Calculated properties

[LAK on r2SCAN geometries] amorphous In-Ga-Zn-O (In:Ga:Zn = 4:1:1), O atom (bonded to 4 In at 2.11 to 2.21 Å), pristine, quenched model 1 (remark: such values missed their lab check; a learned potential made the glass): quadrupole coupling C_Q of ¹⁷O = -1.43 MHz
[DFT-r2SCAN] cubic Y2O3 (space group Ia-3), interstitial H next to interstitial H, charge 0 (remark: such values missed their lab check, which had only other elements): initial-state Y 3d binding-energy shift from the perfect crystal (one atom 1.0 Å from the defect's centre) = -0.01 eV, initial-state Y 3d binding-energy shift from the perfect crystal (one atom 3.1 Å from the defect's centre) = -0.01 eV, initial-state Y 3d binding-energy shift from the perfect crystal (one atom 3.8 Å from the defect's centre, the lower in value of 2 sorts there) = -0.03 eV, initial-state Y 3d binding-energy shift from the perfect crystal (one atom 3.8 Å from the defect's centre, the higher in value of 2 sorts there) = 0.22 eV, initial-state Y 3d binding-energy shift from the perfect crystal (one atom 4.1 Å from the defect's centre, the lower in value of 2 sorts there) = -0.07 eV, initial-state Y 3d binding-energy shift from the perfect crystal (one atom 4.1 Å from the defect's centre, the higher in value of 2 sorts there) = 0.13 eV
[DFT-PBEsol] rutile TiO2 with 1 Zn for Ti and 1 O vacancy in 12 formula units, lowest arrangement found, stress-free, space group Pm, the ideal rutile cell's axes a ≤ b (remark: the same calculation in r2SCAN+rVV10 missed its lab check; the cell is polar, so this may be a frozen ferroelectric's response; undoped rutile TiO2 comes out much too soft): soft-mode frequency along a = 77 cm-1, soft-mode frequency along b = 77 cm-1, soft-mode frequency along c = 33 cm-1, soft-mode share of the ionic permittivity along a = 0.16, soft-mode share of the ionic permittivity along b = 0.16, soft-mode share of the ionic permittivity along c = 0.45
[DFT (LDA)] t-phase (P42/nmc) HfO2 with Si dopants on 12.5% of cation sites filling adjacent cation planes in turn, planes normal to b in the polar phase, unstrained Hf28Si4O64 supercell (remark: the same calculation in r2SCAN+rVV10 missed its lab check): mean static permittivity (at fixed strain) = 28.7, lowest principal static permittivity (at fixed strain) = 25.9, middle principal static permittivity (at fixed strain) = 26.6, highest principal static permittivity (at fixed strain) = 33.5
[PBEsol ΔSCF on r2SCAN+rVV10 geometries] clean Ir(111) surface, surface Ir atom (bonded to 9 Ir, and to Si of the adsorbate; 0.1 Å above the adsorbate-free surface's top heavy atom) beside reacted SiMe3Cl (split into C3H9Si (on Ir) and Cl (on Ir)), adsorbate coverage of 0.98 per nm² (remark: its lab check passed, but had no case like this; other products may be lower): core-level Ir 4f7/2 binding energy (from the Fermi level, calibrated to one measured line) = 60.37 eV, core-level Ir 4f7/2 binding-energy shift (relative to the substrate's own line) = -0.44 eV
[r2SCAN with half a core hole] amorphous In-Ga-Zn-O (In:Ga:Zn = 4:2:3), O atom (neighbours Ga at 1.85 Å (which has 4 O), Zn at 2.09 Å (5 O), In at 2.11 Å (6 O), Ga at 2.32 Å (5 O)), defect-free, melt-quenched sample 1, broadened by 1 eV, energy scale aligned to the experimental peak of ZnO (remark: not checked against measurements; a learned potential made the glass): peak cross-section of the O K-edge absorption (1st of 3 peaks) = 1.01 Mb, peak cross-section of the O K-edge absorption (2nd of 3 peaks) = 0.95 Mb, peak cross-section of the O K-edge absorption (3rd of 3 peaks) = 0.93 Mb
[HISS + transition-state theory with a kT/h prefactor] a-Al2O3/a-In3GaZn2O8 interface with a nearby oxygen vacancy, 0.4 Å into the amorphous Al2O3 from interface 2, total charge +2, reaction: H in the O vacancy + H on a nearby anion → the vacancy + H2 (remark: one path at one site in one model; not checked against measurements): log10 of the zero-point-corrected forward rate per second (at 125 °C) = 4.2, log10 of the zero-point-corrected forward rate per second (at 400 °C) = 8.0, log10 of the zero-point-corrected reverse rate per second (at 125 °C) = 8.4, log10 of the zero-point-corrected reverse rate per second (at 400 °C) = 10.5
[HSE06 on r2SCAN geometries] amorphous In-Ga-Zn-O (In:Ga:Zn = 3:1:1), O atom (bonded to 2 In, 1 Ga and 1 Zn; 3.64 Å from the defect) at an O vacancy (charge +2; the missing O was bonded to 2 In, 1 Ga and 1 Zn; nearest metals Zn at 2.1 Å, In at 2.5 Å, In at 2.5 Å, Ga at 2.7 Å and In at 3.5 Å) (remark: such values missed their lab check; a learned potential made the glass; includes a lasting rearrangement of the glass): quadrupole coupling C_Q of ¹⁷O = -3.26 MHz
[transition-state theory on r2SCAN+rVV10] bare Rh(111), reaction HfCl4 → HfCl3* + Cl* (dissociative adsorption), 0.99 nm² cell (remark: this method missed its lab check on barriers; r2SCAN+rVV10's magnetism here may be an artefact): log10 of the rate constant of crossing the barrier in s⁻¹ (from the adsorbed state, 100 °C) = 10.5, log10 of the rate constant of crossing the barrier in s⁻¹ (from the adsorbed state, 200 °C) = 10.9, log10 of the rate constant of crossing the barrier in s⁻¹ (from the adsorbed state, 300 °C) = 11.2, log10 of the rate constant of crossing the barrier in s⁻¹ (from the adsorbed state, 400 °C) = 11.4
[scalar-relativistic CCSD(T)] Br + Nb system (two neutral atoms in free space), lowest-energy spin-unrestricted solution found (remark: unlike r2SCAN's): net number of unpaired spins (1.3 Å apart) = 2, net number of unpaired spins (1.4 Å apart) = 2, net number of unpaired spins (1.5 Å apart) = 2, net number of unpaired spins (1.6 Å apart) = 2
[PBE0-D3(BJ)/SMD//B3LYP-D4] Si-N bond breaking by 2 HF (aqueous, Si3N4 cluster model SiF3-NHSiH3), associative reaction path, 1 M etchant as a preformed complex, 3 added explicit waters (remark: this method missed its lab check; in ωB97M-V/SMD it lies below a neighboring minimum, so is no barrier from that side): Gibbs energy of the second transition state relative to the separated reactants (H transfer, 25 °C) = 5.4 kJ/mol
[harmonic transition-state theory on rev-vdW-DF2] the reaction SiBrI* → SiBr* + I* on Si-terminated TaSi2(10-12) (remark: this method missed its lab check on barriers): log10 of the forward rate constant in s⁻¹ (200 °C) = 12.4, log10 of the forward rate constant in s⁻¹ (300 °C) = 12.4, log10 of the forward rate constant in s⁻¹ (400 °C) = 12.4
[DFT-r2SCAN] wurtzite GaN (space group P63mc), Pd migration by the interstitial mechanism, path: the lowest for long-range travel within one plane, charge +2 (remark: a change of spin could lower the barrier; a rival form or path lies close; the supercell may bias an open shell's anisotropy; not checked against measurements): slope of the migration barrier with tensile biaxial strain in the (001) plane = -24 meV/%, slope of the migration barrier with tensile strain under uniaxial stress along [100] (minimum over orientations) = -21 meV/%, slope of the migration barrier with tensile strain under uniaxial stress along [100] (maximum over orientations) = 18 meV/%
[r2SCAN+rVV10] a rearranged form of amorphous SiO2 with free OH, after adsorbing 2.8 HF per nm², 1.45 nm² cell (remark: a rebuilt layer, which a real surface needn't reach; one patch of a glass that a learned potential made): mean Bader charge (added H bonded to 1 O) = 0.64 e, mean H-O bond length (added H bonded to 1 O) = 0.965 Å
[DFT-r2SCAN] Fe substituting for In, with extra H, close to the interface of amorphous Al2O3 with bixbyite-type In2O3(001), in bixbyite In2O3, 3.7 Å from interface 1 (remark: one site in one model; not checked against measurements): binding energy (positive if bound) relative to a free H atom (charge +1 before and after) = 3.90 eV, binding energy (positive if bound) relative to a free H atom (charge 0 before and after) = 2.12 eV, binding energy (positive if bound) relative to a free H atom (Fermi level at the VBM of bixbyite In2O3) = 3.90 eV, binding energy (positive if bound) relative to a free H atom (Fermi level at mid-gap of bixbyite In2O3) = 3.55 eV, binding energy (positive if bound) relative to a free H atom (Fermi level at the CBM of bixbyite In2O3) = 2.72 eV
[DFT-r2SCAN] YAG (Y3Al5O12) (space group Ia-3d), Sb on Y's site: Bader charge of the Sb atom (defect charge +2) = 2.91 e, Bader charge of the Sb atom (defect charge +1) = 2.38 e, Bader charge of the Sb atom (defect charge 0) = 1.97 e
[DFT-r2SCAN] ordered Hf0.5Zr0.5O2 (space group Pc, no. 7), W at the Hf position (WHf), polar orthorhombic, layer-by-layer Hf/Zr ordering on (001), defect charge +2 (remark: such values missed their lab check): initial-state O 1s binding-energy shift from the perfect crystal (one atom 1.8 Å from the defect's centre) = 1.67 eV, initial-state O 1s binding-energy shift from the perfect crystal (mean over 2 atoms 2.0 Å from the defect's centre, the 3rd highest in value of 3 sorts there) = 0.92 eV, initial-state O 1s binding-energy shift from the perfect crystal (one atom 2.0 Å from the defect's centre, the 2nd highest in value of 3 sorts there) = 0.99 eV, initial-state O 1s binding-energy shift from the perfect crystal (one atom 2.0 Å from the defect's centre, the highest in value of 3 sorts there) = 1.14 eV, initial-state O 1s binding-energy shift from the perfect crystal (mean over 2 atoms 2.2 Å from the defect's centre) = 0.56 eV, initial-state O 1s binding-energy shift from the perfect crystal (one atom 3.3 Å from the defect's centre) = 0.26 eV
[RPBE//rev-vdW-DF2] CH3CH2OH* dissociation to CH3CHOH* + H* on F/Mo(110) with 10.7 F atoms/nm², slab area 1.12 × 10⁻¹⁴ cm² per cell (remark: the layer rearranges into a higher form than its reference, and a lower one may exist; the layer has a lower arrangement that the search missed; the barrier may be too high, as the path starts above the reactants' lowest state): reverse activation barrier from the separately adsorbed products = 1.08 eV
[RPBE//rev-vdW-DF2] decomposition of chemisorbed or physisorbed CH3C(C)N to surface-bound CH3CC and N on Al/Ni-terminated NiAl(110): activation barrier from the adsorbed reactant = 1.20 eV
[harmonic transition-state theory on rev-vdW-DF2] reaction cyclo[CCCHCHCH]* → CCHCHCHC* on Si-terminated ZrSi2(021) (axes c < a < b) (remark: this method missed its lab check on barriers; the saddle has no imaginary mode on a rigid slab): log10 of the forward rate constant in s⁻¹ (200 °C) = 1.3, log10 of the forward rate constant in s⁻¹ (300 °C) = 3.4, log10 of the forward rate constant in s⁻¹ (400 °C) = 4.8, log10 of the backward rate constant in s⁻¹ (300 °C) = 10.2
[DFT-r2SCAN] HfO2 (space group P21/c), baddeleyite structure, axes a < b < c, β = 100°, in biaxial tension in (100), equal strains in the plane, free along its normal: distance between the Hf-O neighbours that the load stretches most (at 5% biaxial strain) = 2.509 Å, distance between the Hf-O neighbours that the load stretches most (at 5.2% biaxial strain) = 2.558 Å, distance between the Hf-O neighbours that the load stretches most (at 5.5% biaxial strain) = 3.885 Å, distance between the Hf-O neighbours that the load stretches most (at 6% biaxial strain) = 4.018 Å
[PBE0-D3(BJ)//ωB97X-D3(BJ)] gas-phase dissociative ionization e⁻ + AlMe2(PH3) → AlMe(PH3) + CH3⁺ + 2 e⁻ (remark: not checked against measurements): thermochemical threshold energy at 0 K = 12.30 eV
[LAK on r2SCAN geometries] InGaZnO4 (amorphous), Ga atom (neighbours O at 1.83, 1.84, 1.89 and 1.94 Å; nearest metal Ga at 2.95 Å; 4.51 Å from the defect) at an O vacancy (charge +1; the missing O was bonded to 2 In and 1 Zn; nearest metals In at 1.9 Å, In at 2.2 Å, Zn at 2.5 Å, Ga at 3.4 Å and Ga at 3.6 Å) (remark: not checked against measurements; a learned potential made the glass; the isotropic part lacks core polarization; this form is never the stable one in HSE06): isotropic ⁶⁹Ga hyperfine coupling = 43.8 MHz, principal ⁶⁹Ga hyperfine value (smallest in size) = 39.1 MHz, principal ⁶⁹Ga hyperfine value (middle in size) = 39.3 MHz, principal ⁶⁹Ga hyperfine value (largest in size) = 52.9 MHz
[DFT-r2SCAN] H_i in a-In-Zn-O (In:Zn = 1:3), Fermi energy at EC, chemical potential set by ½H2 (remark: a learned potential made the glass; the activation energy is too high, to judge by measurements): standard deviation over samples of the lowest formation energy plus long-range migration barrier (charge +1) = 0.10 eV